Simulation summary

Compound & Symmetry & Method & Result \\
\hline
LuYBr3Cl3 & R3, rhombohedral & r2SCAN+rVV10 & theoretical density 4.05 g/cm^3; signed distance to the hull of all other phases (positive above) 8 meV per atom; atomisation energy per atom 4.54 eV/atom \\
cadmium phosphorus triselenide & R-3, rhombohedral & r2SCAN & high-frequency dielectric constant 7.08 \\
Mg2ZnP2 & P3m1 & r2SCAN & cell volume per atom 18.3 Å³/atom \\
BaNiO3-type barium titanium sulfide & - & time-dependent r2SCAN & position of the main maximum of −Im(1/ε) in TD-DFT 23.2 eV \\